Simulation summary

Compound  Case  Method  Remark  Result
adsorbate-free Mo (110) facet  Cl atom (in Cl4Mo; bonded to Mo, and to 3 Mo of the surface; one of 2 alike) of the adsorbed product of the step MoCl5 → MoCl4* + Cl*, adsorbed at an areal density of 0.89/nm²  r²SCAN+rVV10  the product may have lower forms  chlorine–molybdenum bond length 2.60 Å; shortest adsorbate–surface Cl–Mo distance 2.52 Å; maximum bond length r_max(Cl–Mo_surf) 2.85 Å; height relative to the topmost heavy atom of the surface before adsorption 2.2 Å
bare W(110)  Cl atom (bonded to Mo) of intact adsorbed MoCl5, coverage 0.88 per nm²  r²SCAN+rVV10  may be in another magnetic state; at best metastable, as a reacted form is lower  chlorine–molybdenum bond length 2.39 Å; height relative to the topmost heavy atom of the surface before adsorption 4.6 Å
adsorbate-free Ru (0001) facet  Cl atom (in Cl2Mo; bonded to Mo, and to Ru of the surface; one of 2 alike) of the adsorbed product of the step MoCl3* → MoCl2* + Cl* (earlier: MoCl5 dissociates at its bond to Cl, then the fragment gives Cl to the face), adsorbed at an areal density of 0.99/nm²  r²SCAN+rVV10  the product may have lower forms  chlorine–molybdenum bond length 2.36 Å; Cl(adsorbate)-Ru(surface) bond distance 2.55 Å; height relative to the topmost heavy atom of the surface before adsorption 2.6 Å
α-quartz SiO2(0001) with 9.7 geminal silanols per nm²  Cl atom (bonded to Mo; one of 4 alike) of intact adsorbed MoOCl4, coverage 0.70 per nm²  r²SCAN+rVV10  -  chlorine–molybdenum bond length 2.32 Å; height relative to the topmost heavy atom of the surface before adsorption 2.0 Å
adsorbate-free Cu (111) facet  Cl atom (in Cl2Mo; bonded to Mo, and to Cu of the surface; one of 2 alike) of the adsorbed product of the step MoCl3* → MoCl2* + Cl* (earlier: MoCl5 dissociates at its bond to Cl, then the fragment gives Cl to the face), adsorbed at an areal density of 1.14/nm²  r²SCAN+rVV10  the product may have lower forms  chlorine–molybdenum bond length 2.36 Å; Cl(adsorbate)-Cu(surface) bond distance 2.48 Å; height relative to the topmost heavy atom of the surface before adsorption 2.6 Å
adsorbate-free Al (111) facet  Cl atom (in Cl3Mo; bonded to Mo, and to Al of the surface; one of 3 alike) of the adsorbed product of the step MoCl4* → MoCl3* + Cl* (earlier: MoCl5 dissociates at its bond to Cl), adsorbed at an areal density of 0.91/nm²  r²SCAN+rVV10  the product may have lower forms  chlorine–molybdenum bond length 2.70 Å; Cl(adsorbate)-Al(surface) bond distance 2.20 Å; height relative to the topmost heavy atom of the surface before adsorption 3.2 Å